InAlGa₂As₄ in Amm2, orthorhombic; HSE06 hybrid DFT; excess enthalpy over a mechanical mixture of Amm2 InAl₃As₄ and Amm2 InGa₃As₄: 2.568 meV/atom